Computed values

Q: What does r²SCAN with spin–orbit coupling give for C$_{7}$H$_{13}$Cl$_{2}$N$_{3}$O$_{2}$ (P2$_{1}$)?
A: The valence-band spin splitting is 1 meV and the SOC-induced conduction-band spin splitting is 0.00 meV.

Q: What does r²SCAN with spin–orbit coupling give for C$_{14}$H$_{8}$Ag$_{2}$N$_{8}$ (P$\bar{1}$)?
A: The valence-band spin splitting is 0.00 meV, the k-linear spin-splitting coefficient of the valence band is 0.00 eV Å, the SOC-induced conduction-band spin splitting is 0.00 meV and the conduction-band spin-splitting constant α is 0.00 eV Å.